{"compound": "tetragonal SrPdSe", "space_group": "I41md, tetragonal", "method": "r²SCAN", "crystallographic density Dx [g/cm3]": 6.371, "avg. NN distance rNN [Å]": 2.780, "lattice constant a [Å]": 4.276, "unit-cell parameter c [Å]": 15.57, "average distance from the Se site to its 3 nearest neighbors [Å]": 2.533}
{"compound": "monoclinic calcium orthogermanate (Ca2GeO4)", "space_group": "P21/c, monoclinic", "method": "r²SCAN", "crystallographic density Dx [g/cm3]": 3.917, "avg. NN distance rNN [Å]": 1.916, "lattice constant a [Å]": 5.666, "lattice parameter b [Å]": 6.906, "unit-cell parameter c [Å]": 10.45, "angle between the a and c axes of the conventional cell [°]": 115.9, "experiment": "Ca2GeO4 (γ, olivine type, Pnma): density = 3.53 g/cm³"}
{"compound": "orthorhombic HfZr6In", "space_group": "Cmmm, orthorhombic", "system": "Cmmm configuration", "method": "r²SCAN", "crystallographic density Dx [g/cm3]": 7.633, "avg. NN distance rNN [Å]": 3.117, "lattice constant a [Å]": 6.352, "lattice parameter b [Å]": 19.01, "unit-cell parameter c [Å]": 9.089}
{"compound": "Hf4Si5Ge3", "space_group": "Cm", "method": "r²SCAN", "crystallographic density Dx [g/cm3]": 8.829, "avg. NN distance rNN [Å]": 2.597, "lattice constant a [Å]": 7.408, "lattice parameter b [Å]": 7.343, "unit-cell parameter c [Å]": 7.642, "angle between the a and c axes of the conventional cell [°]": 104.0}
{"compound": "tetragonal Mn3FeCo4", "space_group": "I4/mmm, tetragonal", "method": "GGA-PBEsol", "remark": "doubtful", "crystallographic density Dx [g/cm3]": 9.085, "avg. NN distance rNN [Å]": 2.441, "lattice constant a [Å]": 3.482, "unit-cell parameter c [Å]": 13.76, "average distance from the Mn site to its 12 nearest neighbors [Å]": 2.454}
{"compound": "AuAgSn4", "space_group": "P4/mmm", "method": "r²SCAN", "crystallographic density Dx [g/cm3]": 8.466, "avg. NN distance rNN [Å]": 2.911, "lattice constant a [Å]": 4.753, "unit-cell parameter c [Å]": 6.769, "shortest distance between gold and a neighbouring atom [Å]": 2.908}
{"compound": "cubic HfCu4Zn", "space_group": "F-43m, cubic", "system": "ε_[110] = -1.5%, uniaxial", "method": "r²SCAN", "crystallographic density Dx [g/cm3]": 10.38, "avg. NN distance rNN [Å]": 2.530, "shortest Hf–X distance (X in the first shell) [Å]": 2.814, "longest Hf bond length in the first coordination shell [Å]": 2.967, "mean strain normal to the load axis [%]": 0.436}
{"compound": "monoclinic UZr2O6", "space_group": "C2/m, monoclinic", "method": "GGA-PBEsol", "crystallographic density Dx [g/cm3]": 6.814, "avg. NN distance rNN [Å]": 2.050, "lattice constant a [Å]": 10.68, "lattice parameter b [Å]": 3.881, "unit-cell parameter c [Å]": 7.039, "angle between the a and c axes of the conventional cell [°]": 120.3}
{"compound": "rhombohedral ZrHf3Se8", "space_group": "R-3m, rhombohedral", "method": "r²SCAN+rVV10", "crystallographic density Dx [g/cm3]": 6.701, "avg. NN distance rNN [Å]": 2.669, "lattice constant a [Å]": 7.524, "unit-cell parameter c [Å]": 19.09, "average distance from the Hf site to its 6 nearest neighbors [Å]": 2.667}
{"compound": "orthorhombic CrCo5", "space_group": "Amm2, orthorhombic", "method": "GGA-PBEsol", "remark": "doubtful", "crystallographic density Dx [g/cm3]": 9.371, "avg. NN distance rNN [Å]": 2.415, "lattice constant a [Å]": 3.921, "lattice parameter b [Å]": 2.456, "unit-cell parameter c [Å]": 12.76, "shortest distance between cobalt and a neighbouring atom [Å]": 2.410}
{"compound": "trigonal ScAgSe2", "space_group": "P3m1, trigonal", "method": "HSE", "crystallographic density Dx [g/cm3]": 5.380, "avg. NN distance rNN [Å]": 2.641, "lattice constant a [Å]": 3.954, "unit-cell parameter c [Å]": 7.083, "mean radius of the first coordination shell around the selenium site [Å]": 2.719, "experiment": "ScAgSe2 (orthorhombic, AgErSe2 type, P212121): density = 5.33 g/cm³ (X-ray density)"}
{"compound": "hexagonal Sr2NiSi3", "space_group": "P-62m, hexagonal", "method": "r²SCAN", "crystallographic density Dx [g/cm3]": 3.999, "avg. NN distance rNN [Å]": 2.660, "lattice constant a [Å]": 10.94, "unit-cell parameter c [Å]": 3.826, "mean radius of the first coordination shell around the strontium site [Å]": 3.547}
{"compound": "triclinic C4H6N2Se4", "space_group": "P-1, triclinic", "system": "under 1 GPa", "method": "HSE06+D3", "crystallographic density Dx [g/cm3]": 3.205, "avg. NN distance rNN [Å]": 1.315, "mean radius of the first coordination shell around the selenium site [Å]": 1.894}
{"compound": "orthorhombic Rb2PbSe2", "space_group": "Ibam, orthorhombic", "method": "HSE", "crystallographic density Dx [g/cm3]": 4.389, "avg. NN distance rNN [Å]": 3.150, "lattice constant a [Å]": 8.138, "lattice parameter b [Å]": 13.66, "unit-cell parameter c [Å]": 7.294, "average distance from the Se site to its 2 nearest neighbors [Å]": 2.967}
{"compound": "rhombohedral CsBiS2", "space_group": "R3m, rhombohedral", "method": "GGA-PBEsol", "crystallographic density Dx [g/cm3]": 5.686, "avg. NN distance rNN [Å]": 2.983, "lattice constant a [Å]": 4.131, "unit-cell parameter c [Å]": 24.07, "average distance from the S site to its 3 nearest neighbors [Å]": 2.844}
{"compound": "LiNbRhIn", "space_group": "F-43m", "method": "HSE", "crystallographic density Dx [g/cm3]": 8.499, "avg. NN distance rNN [Å]": 2.721, "lattice constant a [Å]": 6.284, "average distance from the In site to its 8 nearest neighbors [Å]": 2.721}